DFT results

[r2SCAN] amorphous Sc0.6Tm0.4O1.09N0.27/GaN (remark: a learned potential made the glass): insulator density = 6.114 g/cm³, insulator's optical permittivity = 4.643